Computed values

With HSE06 on r²SCAN geometries, we obtain for a Ga atom (bonded to 4 O at 1.79 to 1.96 Å) in amorphous form of InGaZnO4 (defect-free quenched configuration #4) (remark: such values missed their lab check; a learned potential made the glass) a quadrupole coupling C_Q of ⁷¹Ga of 27.3 MHz.